Q: What does DFT-r2SCAN give for LuMgCu4 [F-43m]?
A: The enthalpy of formation is -0.24 eV atom⁻¹.

Q: What does DFT-r2SCAN give for a (10-11)-oriented surface of TaMoC₂ [P6₃/mmc]?
A: The E_surf is 2.65 J m⁻².

Task: estimate the r2SCAN+rVV10 result for NaLiBi2Te2Se2 [R-3m].
Answer: cell volume per atom 27.9 Å3/atom

Task: estimate the DFT-r2SCAN result for Gd₈Si₄O₁₉ [P1].
Answer: compression modulus 122 GPa

Task: estimate the DFT-HSE06 result for FrSiON [Cmce].
Answer: calculated band gap Eg 2.86 eV

Q: What does r2SCAN+rVV10 give for the (110) surface of Na2PdSe2 [Immm]?
A: The E_surf is 0.33 J m⁻².

Q: What does DFT-r2SCAN give for CsIr₂O₆ [Fd-3m]?
A: The calculated density is 7.85 g/cm^3, the formation energy ΔEcp relative to the most competing phases is -51 meV atom⁻¹, the atomization energy per atom is 4.59 eV atom⁻¹ and the density of states at the Fermi level is 0.61 per eV per atom.

Q: What does DFT-r2SCAN give for BaCaNi₃Ge₂ [Pmma]?
A: The enthalpy of formation is -0.45 eV atom⁻¹.

Q: What does DFT-PBEsol give for Pd4Al3Sn [P21]?
A: The compression modulus is 154 GPa.

Task: estimate the DFT-r2SCAN result for AlZr₄N₃ [P6₃/mmc].
Answer: compression modulus 190 GPa

Q: What does r2SCAN+rVV10 give for a (211)-oriented surface of Cs₂(SH)(SeH) [P4₂/m]?
A: The E_surf is 0.26 J m⁻².

Q: What does DFT-r2SCAN give for FePt₈ [I4/mmm]?
A: The cell volume per atom is 15.0 Å3/atom.

Task: estimate the DFT-r2SCAN result for AgGaSiS₄ [I-4].
Answer: cell volume per atom 21.5 Å3/atom

Q: What does r2SCAN+rVV10 give for Pb₁₅GdAsS₁₅ [R-3m]?
A: The calculated density is 7.56 g/cm^3, the formation energy ΔEcp relative to the most competing phases is 11 meV atom⁻¹ and the atomization energy per atom is 3.86 eV atom⁻¹.

Task: estimate the DFT-HSE06 result for Cs₂WO(O₂)F₄ [Cc].
Answer: calculated smallest direct band-gap energy Eg,dir 4.98 eV and calculated band gap in the presence of spin-orbit coupling 4.85 eV

Q: What does DFT-r2SCAN give for a (103)-oriented surface of ZrGa₂ [Imma]?
A: The work function is 4.16 eV.